| Formula | System | Functional | Remark | Hole SBH at the interface on the head side of the polarization vector [eV] |
|---|---|---|---|---|
| short-circuited TaN(111)/Pca2_1-HfO2(001)/TaN(111) heterostructure with each electrode terminated by its N plane | thickness: 8 cation planes, electrodes: TaN (B1) strained to the film, model: abrupt single-domain, P reference: cubic fluorite | HSE06 band edges on the r2SCAN+rVV10 line-up | this method missed its lab check; an electrode reconstructed | 2.25 |